Computed values

When Y6Si2SbTe3 (space group C2/m) is calculated with r²SCAN+rVV10, the n(Sb 5p) per atom summed over filled states is 3.9, the barycentre of the filled part of the Sb 5p band referenced to the Fermi energy is -2.73 eV, the n(Te 5s) per atom summed over filled states is 1.7, the barycentre of the filled part of the Te 5s band referenced to the Fermi energy is -12.19 eV, the n(Te 5p) per atom summed over filled states is 4.6 and the barycentre of the filled part of the Te 5p band referenced to the Fermi energy is -3.84 eV.

We ran r²SCAN on InV3O9 (space group C2/c) and found that its C46 is 1.9 GPa.

When ScGeO (space group P4/nmm) is calculated with r²SCAN (remark: metallic, and in good metals electrons carry most of the heat), the K/μ is 2.12, the longitudinal speed of sound is 6.10 km/s, the transverse elastic wave velocity v_t is 3.28 km/s, the v_m is 3.67 km/s, the T_D is 437 K and the minimum lattice contribution to the thermal conductivity is 1.1 W/mK.

We ran r²SCAN on Sc2MgRh5B2 (space group P4/mbm) (remark: metallic, and in good metals electrons carry most of the heat) and found that its K/μ is 2.04, its longitudinal speed of sound is 6.09 km/s, its transverse elastic wave velocity v_t is 3.31 km/s, its v_m is 3.70 km/s, its T_D is 463 K and its minimum lattice contribution to the thermal conductivity is 1.3 W/mK.

When Ag5SiTe6 (space group C2/m) is calculated with r²SCAN+rVV10, the volume-normalised absorption cross-section of a small spherical particle in water over 400–700 nm is 19 μm²/μm³ and the volume-normalised absorption cross-section of a small spherical particle in water over 700–1350 nm is 7.9 μm²/μm³.

We ran r²SCAN on Cs2YCd3F12 (space group R-3m) and found that its Y-4d N(E_F) per eV per Y atom is 0.009, its Cd-4d N(E_F) per eV per Cd atom is 0.39 and its F-2p N(E_F) per eV per F atom is 0.29.

We ran r²SCAN on Y2ScAlO6 (space group P21/c) and found that its avg. Bader charge (Y) is 2.23 e, its avg. Bader charge (Sc) is 2.05 e, its avg. Bader charge (Al) is 2.59 e and its avg. Bader charge (O) is -1.52 e.

When Rb3ScU2S6 (space group C2/m) is calculated with r²SCAN+rVV10, the minimum scandium–sulfur bond distance d_min is 2.66 Å, the minimum uranium–sulfur bond distance d_min is 2.81 Å and the minimum rubidium–sulfur bond distance d_min is 3.27 Å.